Crystal & System & Theory & Remark & Result \\
\hline
gas-phase ion-pair formation e⁻ + Ru(dmbd)(CO) → Ru(CO)⁻ + dmbd⁺ + e⁻ & dmbd: 2,3-dimethylbutadiene & PBE0-D3(BJ)//ωB97X-D3(BJ) & not checked against measurements & thermodynamic threshold (T = 0 K) 9.88 eV \\
EtOH adsorbed on hydroxylated anatase TiO2(001), with 4.7 terminal OH per nm² & adsorbed without dissociation, 0.78/nm² & r2SCAN+rVV10 & the real surface's reconstruction is left out & adsorption-induced deformation energy of the surface 0.46 eV; molecular deformation energy on adsorption 0.05 eV; interaction energy (E_int) of the distorted fragments, adsorbate and surface -1.38 eV; E_ads,nl (nonlocal dispersion part of the adsorption energy) -0.25 eV \\
vacant O site with H and F introduced, near the interface of amorphous HfO2 on amorphous InGa3Zn2O8 & 0.7 Å deep in a-InGa3Zn2O8, measured from interface 1 & DFT (r2SCAN) & one site in one model; a metastable level in HSE06; the glass itself may hold the carrier; the passivant doesn't stay bonded at the defect; the same calculation in HSE06 missed its lab check & Fermi level above the amorphous InGa3Zn2O8 VBM at which charge states +1 and 0 have equal formation energy 1.22 eV \\
CF4/c-TaN(100), clean surface, distorted & adsorbed without dissociation, 0.65/nm² & vdW-DF2 & the same calculation in r2SCAN+rVV10 missed its lab check; the thin slab distorts; the surface is metastable, as it has a lower form; at best metastable, as a reacted form is lower in r2SCAN+rVV10 & adsorbate binding energy E_b (more negative = stronger binding) -0.20 eV \\
amorphous indium gallium zinc oxide with an atomic ratio of In:Ga:Zn = 3:1:2 & metal with a share of the trapped electrons at interstitial H (charge -1; with two electrons trapped on metals) & HSE06 ΔSCF on r2SCAN geometries & not checked against measurements; a learned potential made the glass; most sites may ionize in a larger cell; some sites aren't minima in HSE06; some sites include a lasting rearrangement of the glass; most sites are probably less stable than at charge +1 & 1σ spread of the In 3d core-level binding-energy shift over 28 sites where that atom is In 0.35 eV \\
Pca2₁ ZrO2 with 6.25% Al on cation sites, compensated by vacancies on 1.56% of O sites & (111)-oriented film at 0% epitaxial strain, biaxial, one Zr30Al2O63 special quasirandom structure, uniform switching through the Pbcm phase, oxygen ions passing through the cation planes & DFT (PBEsol) & the same calculation in r2SCAN+rVV10 missed its lab check; real films switch at far lower fields & E_c,int from the path's maximum slope, forward direction 15.9 MV/cm; intrinsic coercive field for backward switching, from the steepest slope of the energy path 13.9 MV/cm \\
tetragonal (P42/nmc) Hf0.5Zr0.5O2 with La on 12.5% of the cation sites, Ti on 6.25% of the cation sites and compensating vacancies on 3.12% of the O sites & stress-free, one quasi-random Hf13Zr13La4Ti2O62 cell & r2SCAN+rVV10 & the tetragonal cell is distorted, and is tetragonal only on average & cell volume divided by the number of cation sites 34.42 Å³ \\
gas-phase ion-pair formation e⁻ + SiMe2(nPr) → SiMe(nPr)⁺ + CH3⁻ + e⁻ & - & r2SCAN-D4//ωB97X-D3(BJ) & not checked against measurements & thermodynamic threshold (T = 0 K) 10.08 eV \\
gas-phase dissociative ionization e⁻ + Ge(O)Me → GeO + CH3⁺ + 2 e⁻ & - & CCSD(T)//ωB97X-D3(BJ) & not checked against measurements & thermodynamic threshold (T = 0 K) 10.26 eV \\
4-layer WS2 with AbA BcB AbA BcB stacking & stacking notation starts at the bottom, capitals mark anions & r2SCAN+rVV10 & - & a (fixed at the monolayer value) 3.173 Å; electrostatic potential of the top vacuum region relative to the bottom one -53.1 mV; perpendicular 2D polarization P_⊥ (positive from bottom to top) -0.470 pC/m \\
amorphous HfO2 with 6.7 OH/nm² & reaction O-H* + HfCp(NMe2)3 → O-Hf(C5H5)(NMe2)2* + HNMe2 (HfCp(NMe2)3 = (cyclopentadienyl)tris(dimethylamido)hafnium) at a full inhibitor layer of 2,2,6,6-tetramethyl-3,5-heptanedione (enol) (bound by Hthd + OH* → C11H19O2* + H2O; 1.7 per nm²), 1.19 nm² surface unit cell & r2SCAN+rVV10 & not checked against measurements; from a constrained structure, not a true saddle; one patch of a glass that a learned potential made & ΔE‡ relative to the separated reactants 3.64 eV; ΔE‡ (from the adsorbed state) 4.41 eV; ΔE‡ shift of the TS level by the inhibitor (inhibited − uninhibited, best site on each) 5.37 eV \\
amorphous indium gallium zinc oxide with an atomic ratio of In:Ga:Zn = 2:1:1 & O atom (bonded to 2 In and 1 Ga; 2.40 Å from the defect) at interstitial H (charge +1; as a hydroxyl; nearest metals Zn at 2.5 Å, In at 2.7 Å, In at 2.8 Å, In at 3.2 Å and In at 3.2 Å) & LAK on r2SCAN geometries & such values missed their lab check; a learned potential made the glass & ¹⁷O quadrupole coupling constant (C_Q) 3.66 MHz \\